Hg2ZnCdSe3Te (space group Cm, no. 8); SCAN0 (remark: doubtful: it includes the strain energy of another functional's geometry); excess enthalpy over a mechanical mixture of R3m CdHg3Se3Te and R3m CdZn3Se3Te: -1.691 meV/atom